Simulation summary

Task: estimate the MACE-MPA-0 (machine-learned potential) result for CaMgZr2P4 (space group P4/mmm).
Answer: bulk modulus K 91 GPa

Task: estimate the SevenNet-0 (machine-learned potential) result for MgCd2Zn5Te8 (space group P3m1).
Answer: bulk modulus K 40 GPa

Q: What does DFT-PBEsol give for BaSrAsCl (space group P4/mmm)?
A: The bulk modulus K is 37 GPa.

Q: What does PET-OMat-S+D3(BJ) (machine-learned potential) give for In4P2AsSb (space group Pm)?
A: The bulk modulus K is 53 GPa.

Q: What does PET-MAD-S 1.6 (machine-learned potential) give for TiTaVSi6 (space group P2)?
A: The bulk modulus K is 158 GPa.

Task: estimate the GFN1-xTB (tight binding) result for B4N3P (space group P-6m2) (remark: doubtful: it relaxed to a cell whose proportions differ from the given one's by over 8%).
Answer: bulk modulus K 119 GPa

Q: What does MACE-MPA-0 (machine-learned potential) give for Sc3BBi (space group Pm-3m)?
A: The bulk modulus K is 65 GPa.

Q: What does DFT-PBE give for Ca3Ag2 (space group P4/mbm)?
A: The bulk modulus K is 32 GPa.

Q: What does MACE-MPA-0 (machine-learned potential) give for InB3P2Sb2 (space group Pm)?
A: The bulk modulus K is 59 GPa.

Task: estimate the PET-MAD-S 1.6 (machine-learned potential) result for Sn5C4Ge (space group R3m) (remark: doubtful: it relaxed to a cell whose proportions differ from the given one's by over 8%).
Answer: bulk modulus K 106 GPa

Task: estimate the PET-OMat-S (machine-learned potential) result for Mn2FePdNi12 (space group Pmmm).
Answer: bulk modulus K 179 GPa

Q: What does DFT-r2SCAN give for Ba2SnZrO6 (space group P4/mmm)?
A: The bulk modulus K is 161 GPa.